{"compound": "LuCuOS", "space_group": "R-3m, no. 166", "method": "DFT-PBEsol", "bulk modulus [GPa]": 131}
{"compound": "CsRbLi3I5", "space_group": "Cm", "method": "DFT-r2SCAN", "bulk modulus [GPa]": 12}
{"compound": "CaAg2Au3", "space_group": "R3m", "method": "DFT-PBEsol", "bulk modulus [GPa]": 109}
{"compound": "Mg2AgInS4", "space_group": "Cm, no. 8", "method": "DFT-r2SCAN", "bulk modulus [GPa]": 56}
{"compound": "Ni5GeAs", "space_group": "P4/mmm, no. 123", "method": "DFT-PBEsol", "bulk modulus [GPa]": 198}
{"compound": "InGa5P4As2", "space_group": "P3m1, no. 156", "method": "DFT-PBEsol", "bulk modulus [GPa]": 75}
{"compound": "MgSnBi2", "space_group": "I-42d, no. 122", "method": "DFT-PBEsol", "bulk modulus [GPa]": 34}
{"compound": "TiVNb6", "space_group": "P4/mmm", "method": "DFT-PBEsol", "bulk modulus [GPa]": 171}
{"compound": "SrMgNI", "space_group": "P-6m2, no. 187", "method": "DFT-PBEsol", "bulk modulus [GPa]": 57}
{"compound": "ordered Mg0.5Hg0.5S", "space_group": "Pmc21, no. 26", "method": "DFT-PBEsol", "bulk modulus [GPa]": 58}
{"compound": "Ti3Pt3GeSi2", "space_group": "Imm2, no. 44", "method": "PET-OMat-S (machine-learned potential)", "bulk modulus [GPa]": 159}
{"compound": "ordered Mg0.75Hg0.25S", "space_group": "P-43m, no. 215", "method": "PET-MAD-S 1.6 (machine-learned potential)", "bulk modulus [GPa]": 57}
{"compound": "ordered WGe0.2Si0.8", "space_group": "P4/mmm, no. 123", "method": "PET-MAD-S 1.6 (machine-learned potential)", "bulk modulus [GPa]": 233}
{"compound": "Sc3Ir2Sn3", "space_group": "P-62m, no. 189", "method": "DFT-PBEsol", "bulk modulus [GPa]": 116}
{"compound": "ScSb3SeTe5", "space_group": "Pm, no. 6", "method": "rVV10", "bulk modulus [GPa]": 32}
{"compound": "HfAg2", "space_group": "P4/nmm", "method": "HISS", "bulk modulus [GPa]": 100}